Formula & Space group & Case & Theory & Calculated band gap [eV] & experiment \\
\hline
Si$_{3}$C & Pmn2$_{1}$, orthorhombic & biaxial ε$_{∥}$ = -1.5%, (100) plane & HSE06 hybrid DFT & 0.00 & - \\
CdHgBeSe$_{3}$ & Imm2, orthorhombic & - & r2SCAN meta-GGA & 0.85 & - \\
Ga3TeSe2 & Cm & -0.5% biaxial strain in the (001) plane & rVV10 & 0.16 & - \\
Be3Zn2S5 & R3m & - & DFT (PBEsol) & 2.40 & - \\
CdSiPBi & I212121 & -1.2% uniaxial strain along [010] & CAM-B3LYP & 2.70 & - \\
NbZrHf$_{2}$N$_{4}$ & Pmmm, orthorhombic & - & LDA (VWN) & 0.00 & - \\
CoCrTa$_{2}$ & Fm-3m, cubic & with the lattice vectors of Ta$_{2}$CrRu & HSE06 hybrid DFT & 0.00 & - \\
GaCd$_{2}$CuS$_{4}$ & I-4, tetragonal & - & MVS & 1.46 & - \\
wurtzite indium antimonide & P6$_{3}$mc, hexagonal & +1.5% uniaxial deformation along [0001] & HSE06 hybrid DFT & 0.25 & unstrained InSb (sphalerite, F-43m): band gap = 0.18 eV (at Γ) \\
Y3GeSe2 & C2/m & - & DFT (PBEsol) & 0.00 & - \\
PtSrTeO$_{6}$ & P312, trigonal & biaxial ε$_{∥}$ = -1.5%, (0001) plane & DFT-LDA & 2.57 & - \\
CuAlTe2 & I-42d & at 1 GPa & DD-r2SCANH & 2.21 & CuAlTe2 (chalcopyrite, I-42d) at ambient pressure: band gap = 2.06 eV (300 K) \\
Ta5Fe & P4/mmm & +2.4% biaxial strain in the (100) plane, other dimensions held & DFT (PBEsol) & 0.00 & - \\
Zn$_{2}$TiMg & Fm-3m, cubic & - & PBEsol+DMFT & 0.00 & - \\
ScNdSi & I4/mmm, tetragonal & - & HSE06 hybrid DFT & 0.00 & - \\
strontium orthogermanate & Ama2, orthorhombic & - & RS-DDH & 6.21 & - \\
AlGa$_{2}$InAs$_{4}$ & Pmm2, orthorhombic & biaxial ε$_{∥}$ = +2.4%, (100) plane & WC & 0.00 & - \\
ordered PbS$_{0.2}$Se$_{0.8}$ & C2/m, monoclinic & - & r2SCAN+rVV10 & 0.57 & - \\
Ta$_{3}$NbCN$_{3}$ & P3m1, trigonal & - & PBEsol+DMFT & 0.00 & - \\
bismuth scandate & R3c, rhombohedral & - & DFT (PBEsol) & 3.07 & - \\
Ga2S3 & C2/m & - & r2SCAN50 & 5.02 & Ga2S3 (Cc): band gap = 3.2 eV \\
silver(III) oxide & Fdd2, orthorhombic & biaxial ε$_{∥}$ = -2%, (100) plane & HSE06 hybrid DFT & 1.96 & - \\
Zn$_{2}$CdTe$_{3}$ & P3m1, trigonal & 1.5 GPa & GW (G0W0@HSE06) & 2.26 & - \\
ordered Si$_{0.5}$Ge$_{0.125}$Sn$_{0.375}$ & Pmm2, orthorhombic & - & DFT (PBEsol) & 0.00 & - \\